orthorhombic Sc7AlN8 [Pmmm], C_N defect (site 1 of 4), sublattice concentration 1/16
functional: r²SCAN+D3(BJ)-ATM
energy of substitution: 4.17 eV

trigonal NbW3Se6Te2 [P3m1], Bi_Te defect (site 1 of 2), sublattice concentration 1/6
functional: DFT-LDA
remark: doubtful: it includes the strain energy of another functional's geometry
energy of substitution: 1.54 eV

thortveitite (scandium disilicate), Ir_Si defect, sublattice concentration 1/8
functional: DFT (PBEsol)
total magnetic moment per cell: 1 Bohr magnetons
maximum site-projected spin moment: 0.430 Bohr magnetons

cubic Cs2SeCl6 (cesium hexachloroselenate) [Fm-3m]
functional: HSE06 hybrid DFT
calculated energy gap: 3.55 eV

cubic V7Rh [Im-3m], Ir_Rh defect, sublattice concentration 1/4
functional: r2SCAN meta-GGA
unit-cell parameter a: 5.954 Å
average distance from the dopant site to its 8 nearest neighbors: 2.577 Å
relative change in volume per atom: 0.091 %

orthorhombic CeFeGe3 [Fmm2]
functional: DFT (PBEsol)
volume: 17.6 Å³/atom

orthorhombic ZnAlNO [Pca2_1], (100) slab, 13.7 Å thick film
functional: OFR2
E_vac − E_CBM: 3.67 eV

monoclinic TiS3 (titanium trisulfide) [P2_1/m]
functional: DFT-LDA
calculated gap between the highest occupied and lowest unoccupied levels: 0.137 eV

hexagonal Zr12AlIn5N6 [P-62m]
functional: DFT (PBEsol)
volume: 16.9 Å³/atom

tetragonal BaMgGaSn2 [I-4m2]
functional: PET-OMAD-S (machine-learned potential)
formation energy: -0.42 eV/atom

WTiMo2S8 [Imm2], neutral S-on-Mo antisite, 24-atom cell, from the pure elements
functional: rVV10
formation energy E_f: 5.40 eV

hexagonal TiVC2 [P6_3/mmc]
functional: HSE06 hybrid DFT
calculated energy gap: 0.00 eV

cubic PdPS (palladium phosphide sulfide) [P2_13]
functional: DFT (PBEsol)
density of states within about 0.4 eV of the Fermi energy: 0.457 states/eV per atom
isotropic shear modulus μ (Hill approximation): 45.75 GPa
E_Hill: 122.8 GPa
stiffness matrix element C11: 205.5 GPa
stiffness matrix element C12: 92.45 GPa
stiffness matrix element C44: 39.71 GPa

tetragonal PtPdNi2 [P4/mmm]
functional: DFT (PBEsol)
density of states within about 0.4 eV of the Fermi energy: 1.523 states/eV per atom
spin polarization near the Fermi level: -43.79 %
maximum site-projected spin moment: 0.739 Bohr magnetons

tetragonal Be2Zn3SSe4 [I-4m2], (100) slab, 5.7 Å thick film
functional: DFT (PBEsol)
E_vac − E_CBM: 4.13 eV

CrB-type yttrium monosilicide
functional: v2-sregTM
density of states within about 0.2 eV of the Fermi energy: 0.515 states/eV per atom
⟨v_F⟩: 4.359 10⁵ m/s